compound & theory & result \\
\hline
silicon contacted by amorphous Ti₀.₅₀Si₀.₅₀ (sample 8) with In in place of Si at site 1 of plane 1 (4 neighboring Si atoms) & PET-MAD (a learned potential, unrelaxed) & segregation energy with respect to a bulk site -0.124 eV \\
Ge-site Se impurity in the amorphous overlayer of Ti₀.₅₀(Si,Ge)0.50/Si₀.₅Ge₀.₅ contact sample #1 (site #3, neighbors Ti ×3, Ge ×1, Si ×2) & PET-MAD (a learned potential, unrelaxed) & segregation energy with respect to a bulk site -1.44 eV \\
silicon contacted by amorphous Co₀.₅₀Si₀.₅₀ (sample 2) with Sb in place of Si at site 1 of plane 2 (4 neighboring Si atoms) & r2SCAN (VASP, relaxed) & segregation energy with respect to a bulk site -0.964 eV; shift in the Schottky barrier for electrons -0.344 eV; volume change on adding the dopant 7.97 Å^3 \\
indium substituted for silicon at site 1 (next to 2 Ge and 2 Si) in atomic plane 3 of wide sample 1 of an amorphous Ti₀.₅₀(Si,Ge)0.50 contact on Si₀.₅Ge₀.₅ & r2SCAN (VASP, relaxed, force limit: 0.01, spin orbit: False) & segregation energy with respect to a bulk site -0.179 eV; shift in the Schottky barrier for electrons 0.210 eV; volume change on adding the dopant 7.18 Å^3 \\
S_Ge in the film at the a-Ti₀.₅₀Ge₀.₅₀/Ge interface (sample 2, site 2, neighbors: 3 Ti, 3 Ge) & PET-MAD (a learned potential, unrelaxed) & segregation energy with respect to a bulk site -2.58 eV \\
P for Si in the film (site 5, with 5 Ti and 3 Si as neighbours) at a contact of amorphous Ti0.50Si0.50 on Si, sample 1 & r2SCAN (VASP, unrelaxed) & segregation energy with respect to a bulk site -0.741 eV; shift in the Schottky barrier for electrons 0.00668 eV \\
B for Si in plane 3 (site 1, with 4 Si as neighbours) at a contact of amorphous Ti0.50Si0.50 on Si, sample 23 & r2SCAN (our DFT code, unrelaxed) & segregation energy with respect to a bulk site -0.701 eV; shift in the Schottky barrier for electrons 0.324 eV \\
silicon contacted by amorphous Ti₀.₅₀Si₀.₅₀ (sample 14) with Se in place of Si at site 1 of plane 2 (4 neighboring Si atoms) & PET-MAD (a learned potential, unrelaxed) & segregation energy with respect to a bulk site -1.09 eV \\
silicon contacted by amorphous Ti₀.₅₀Si₀.₅₀ (sample 23) with Sb in place of Si at site 1 of plane 3 (4 neighboring Si atoms) & r2SCAN (VASP, relaxed) & segregation energy with respect to a bulk site -0.309 eV; shift in the Schottky barrier for electrons -0.331 eV; volume change on adding the dopant 9.79 Å^3 \\
Sn_Si in the film at the a-Ti₀.₅₀Si₀.₅₀/Si interface (sample 14, site 3, neighbors: 7 Ti, 3 Si) & r2SCAN (VASP, relaxed, force limit: 0.01, spin orbit: False) & segregation energy with respect to a bulk site 0.42 eV; shift in the Schottky barrier for electrons 0.101 eV; volume change on adding the dopant 6.75 Å^3 \\
substitutional Al on Ge site 3, coordinated by 2 Ti, 1 Ge and 2 Si, in atomic layer 1 of the Si₀.₅Ge₀.₅/amorphous Ti₀.₃₃(Si,Ge)0.67 interface (sample 3) & HSE06 + spin-orbit coupling & segregation energy with respect to a bulk site -0.784 eV; shift in the Schottky barrier for electrons 0.280 eV \\
S for Si in plane 4 (site 3, with 2 Ge and 2 Si as neighbours) at a contact of amorphous Ti0.50(Si,Ge)0.50 on Si0.5Ge0.5, wide sample 3 & PET-MAD (a learned potential, unrelaxed) & segregation energy with respect to a bulk site -0.563 eV \\